Task: estimate the DFT (r2SCAN) result for orthorhombic PbHfO3 [Pbam, No. 55].
Answer: E_f -2.76 eV/atom

Task: estimate the r2SCAN+D4 result for trigonal GeIr3Te2 [P-3m1, No. 164].
Answer: net magnetic moment μ 0.00 Bohr magnetons per atom

Task: estimate the DFT (r2SCAN) result for triclinic Bi12WMo3Te2O36 [P1, No. 1].
Answer: bulk modulus B 58 GPa

Task: estimate the DFT (r2SCAN) result for tetragonal Cd2AsI [I-42d, No. 122].
Answer: net magnetic moment μ 0.00 Bohr magnetons per atom